DFT results

compound & symmetry & case & theory & remark & result \\
\hline
TiTa & P4/nmm & (100) plane strained biaxially by +3%, remaining dimensions unchanged & SCAN & - & density of states within about 0.2 eV of the Fermi level 1.769 states/eV per atom; mean Fermi velocity 3.200 10⁵ m/s; energy relative to the unstrained cell 26.14 meV/atom; mean in-plane stress, positive in tension 8.266 GPa \\
N$_{2}$O & Pnma & sheared by +2.25% between the [001] and [100] axes & mTASK & - & hole mass (harmonic mean over directions) 4.373 m_e \\
ScInLi$_{2}$SSe$_{3}$ & P1 & in the Li$_{2}$InAlSSe$_{3}$ lattice & PBE0 & - & computed band gap 4.07 eV \\
Ge$_{2}$H$_{12}$Ga$_{2}$N$_{2}$ & P2$_{1}$/c & - & rSCAN & doubtful: it includes the strain energy of another functional's geometry & formation energy -0.09 eV/atom \\
beta-InSe & - & - & rev-vdW-DF2 & - & volume 30.1 Å³/atom \\
SnAl$_{2}$ZnN$_{4}$ & Cm & - & r2SCAN & - & volume 11.9 Å³/atom \\
Hg$_{5}$MgSeTe$_{5}$ & P3m1 & uniaxial strain ∥ [1$\bar{1}$00]: -0.75% & PBEsol & - & refractive index at 193 nm 1.311; extinction coefficient at 193 nm 2.108 \\
Al$_{3}$CoCu$_{2}$ & P4/mmm & - & LDA & - & density of states within about 0.2 eV of the Fermi level 0.408 states/eV per atom; spin polarisation near the Fermi level -11.24 %; largest spin moment on one atom 0.219 μB \\
Fe$_{3}$MnSi$_{4}$ & R3 & - & r2SCAN & - & density of states within about 0.2 eV of the Fermi level 0.562 states/eV per atom; spin polarisation near the Fermi level -78.27 %; largest spin moment on one atom 2.009 μB \\
ZnMn$_{3}$C$_{2}$ & P6$_{3}$/mmc & spin-polarized, FM & PBEsol & - & bulk modulus 190 GPa \\
CdPb$_{4}$S$_{4}$Te & I4/m & uniaxial strain ∥ [100]: +0.5% & r2SCAN & doubtful & hole mass (harmonic mean over directions) 0.397 m_e \\
A15 Nb$_{3}$Ge & - & (111) biaxial strain, ε = -1.5% & PBEsol+DMFT & - & largest lasting moment of a d shell in the paramagnet 0.140 μB; largest instantaneous moment of a d shell 1.726 μB; mass enhancement of the quasiparticles 1.117 \\